DFT results

reaction MoH2Cp2* → MoHCp2* + H* on Mo(110) precovered with 4.6 H per nm², slab cell with a surface area of 1.75 nm² by harmonic transition-state theory on r2SCAN+rVV10//rev-vdW-DF2 (remark: the same calculation in rev-vdW-DF2 missed its lab check on clean surfaces' barriers; may be too fast, as any rise to the separated fragments isn't counted) => log10 of the forward rate constant in s⁻¹ (200 °C) 10.2, log10 of the forward rate constant in s⁻¹ (300 °C) 10.8, log10 of the forward rate constant in s⁻¹ (400 °C) 11.2, log10 of the reaction probability per collision from the gas (300 °C, if the layer doesn't block it) 0.0
the reaction Ru(cymene)(chd)* + O* → Ru(cyclo[CH2CHCHCHCHCH])(cymene)* + OH* on Ru(0001), chd: 1,3-cyclohexadiene, cymene: p-cymene by harmonic transition-state theory on RPBE//rev-vdW-DF2 => log10 of the forward rate constant in s⁻¹ (200 °C, per site at unit coverages) 1.5, log10 of the forward rate constant in s⁻¹ (300 °C, per site at unit coverages) 3.5, log10 of the forward rate constant in s⁻¹ (400 °C, per site at unit coverages) 4.9, log10 of the backward rate constant in s⁻¹ (300 °C, per site at unit coverages) -2.3